compound	system	theory	remark	result
clean (111) surface of Al	reaction GaMe3 → GaMe2* + Me* (dissociative adsorption), surface cell area 1.10 nm²	r2SCAN+rVV10	-	zero-point correction to Ea from the adsorbed state -0.02 eV; zero-point vibrational energy (ZPVE) correction to the TS energy, relative to the separated reactants 0.02 eV; zero-point vibrational contribution to ΔE_ads in the pre-reaction state 0.04 eV; zero-point energy correction to the reaction energy from the separated reactants to the product 0.01 eV
low-cristobalite SiO2(101) (single-silanol coverage: 4.9 nm⁻²)	band of the bend of CH bonded to two O (mixed with the antisymmetric O-C stretch of CH bonded to two O; the higher in wavenumber of 2 such; one mode per cell) at the reacting site after the step O-Ru(C5H5)* + HCOOH → O-Ru(O2CH)* + CpH (earlier: RuCp2 binds at O-H and loses Cp as CpH), 1.6 nm² supercell	GGA-PBEsol	such values missed their lab check in r2SCAN+rVV10; the product may have lower forms	harmonic frequency ω 1236 1/cm
the reaction O2* → 2 O* on ZrSi2(021)	-	non-spin-polarized r2SCAN+rVV10//rev-vdW-DF2	the same calculation in rev-vdW-DF2 missed its lab check; these minima needn't be the lowest	forward Eb with the local minimum just ahead of the TS on the path as initial state 0.104 eV; reverse activation energy relative to the adjacent product-side local minimum 5.011 eV
isolated Ni adatom at the A step of stepped Pd(111) (square microfacet)	-	GGA-PBEsol	the same calculation in r2SCAN+rVV10 missed its lab check on barriers	upper-terrace diffusion barrier (hopping) 0.140 eV; ledge diffusion barrier, hopping at the foot of the step 0.609 eV; step-descent barrier by hopping, from the upper step edge 0.675 eV; Ehrlich-Schwoebel (ES) barrier, hopping mechanism, as descent saddle minus terrace saddle 0.548 eV; step-descent barrier by exchange, from the upper step edge 0.318 eV; Ehrlich–Schwöbel barrier via atomic exchange (saddle-point energy at the step minus that on the terrace) 0.191 eV
a-GaZnO (Ga:Zn = 1:1)	Ga atom (bonded to 4 O; 3.91 Å from the defect) at interstitial H (charge -1; as H on metal; nearest metals Zn at 1.6 Å, Ga at 1.8 Å, Zn at 2.4 Å, Ga at 3.0 Å and Zn at 3.1 Å)	r²SCAN	not checked against measurements; a learned potential made the glass; usually not the lowest form at this charge; without the cell's charged background, about 0.2 eV higher per unit of positive charge; with the core hole its sign may differ	initial-state chemical shift of the Ga 1s binding energy from its mean in the defect-free film -0.53 eV; Ga 1s binding energy shift in the initial-state approximation, relative to the same atom without the defect -0.06 eV
the gas-phase dissociative electron attachment e⁻ + InMe2(iPr-amd) → InMe(iPr-amd)⁻ + CH3	iPr-amd: N,N'-diisopropylacetamidinato	B2GP-PLYP-D3(BJ)//ωB97X-D3(BJ)	not checked against measurements	Eth (thermochemical, 0 K) 1.50 eV
GaSb	H_i, net charge +1 per defect, number density 1 x 10^20/cm^3, scattering by free charge carriers excluded	PBEsol (partly with r2SCAN force constants) + T-matrix and Boltzmann transport	the same calculation in r2SCAN missed its lab check on dopants that give free carriers; the defect's scattering is probably a little low; the host's gap nearly or wholly closes in this functional; rough, as an atom is too loosely held to be harmonic	decrease in the lattice contribution to the thermal conductivity at room temperature 41 %; increase in thermal resistivity at room temperature 23 m K/kW
HfO2 in the tetragonal P42/nmc structure with La replacing 6.25% of the cations and H replacing 3.12% of the anions	unstressed, disorder represented by a single Hf30La2O62H2 quasirandom cell	DFT-LDA	the same calculation in r2SCAN+rVV10 missed its lab check; the tetragonal cell is distorted, and is tetragonal only on average	total energy difference with respect to the polar Pca2_1 polymorph 49.5 meV per formula unit